Computed values

When I4 O1 S3 Zr2 (space group P1) is calculated with rev-vdW-DF2, the energy of mixing from ZrS2I2 and ZrO2I2 in the P-1 structure is -30.40 meV/atom.